First-principles data

[HSE06 ΔSCF on r2SCAN+rVV10 geometries] bare (10-10) face of GaN, surface Ga atom (bonded to 4 N, and to Al of the adsorbate; 1.1 Å below the adsorbate-free surface's top heavy atom) beside reacted AlCl3 (split into AlCl2 (on Ga and N) and Cl (on Ga)), at a coverage of 1.01/nm² (remark: its lab check passed, but had no case like this; its calibration, in a metal, may not carry over; other products may be lower): core-level Ga 2p3/2 binding energy (from the vacuum level of the adsorbate-free surface, calibrated to one measured line) = 1121.75 eV